First-principles data

formula & symmetry & functional & ⟨d⟩ from the In site to its 4 NNs [Å] \\
\hline
Lu4InNbO10 & Cc & PBE & 2.079 \\
monoclinic In₂S₃ (indium(III) sulfide) & Cc & PBEsol & 2.512 \\
monoclinic Ga₃InN₄ & Cm & PBE & 2.129 \\
InGaO3 & Cm & PBEsol & 2.096 \\
monoclinic In₆AsSb₅ & Cm & PBEsol & 2.793 \\
InAl3O6 & Pm & PBEsol & 2.030 \\
monoclinic In₄O₄SeTe & C2/m & PBE & 2.231 \\
monoclinic In₂Al₂N₃P & Pm & PBEsol & 2.240 \\